First-principles data

Compound & Symmetry & Case & Functional & Remark & Result \\
\hline
Sc2Te3(11-20) & R-3 & 10.6-Å-thick slab & HSEsol & - & ionization potential (IP) 5.99 eV \\
Sn3S5Se & - & Bi_S defect (site 2 of 2) in a sheet, 1/20 substitution & HSE06 & doubtful & ionization potential (IP) 5.91 eV \\
Ca4Zn3In & I4/mmm & neutral Ca_In defect, 32-atom supercell, referenced to the pure elements & LDA & doubtful: it includes the strain energy of another functional's geometry & defect formation energy 1.46 eV \\
Cu3SbTe4 & Pmn21 & Bi substituting for Sb, 1 in 4 & MACE-MPA-0 (machine-learned potential) & - & ΔE_sub 0.00 eV \\